Q: What does r²SCAN with HSE06 band edges give for the Mn$_{\mathrm{Be}}$ defect in As$_3$Be$_2$PSi$_2$ (No. 5) (remark: further charges may be stable)?
A: The number of singly occupied orbitals in the 0 charge state is 5.

Task: estimate the r²SCAN with HSE06 band edges result for the La$_{\mathrm{Ba}}$ defect in BaO$_9$RbScSi$_3$ (No. 14) (remark: further charges may be stable).
Answer: number of singly occupied orbitals in the +1 charge state 0.00 and number of singly occupied orbitals in the 0 charge state 1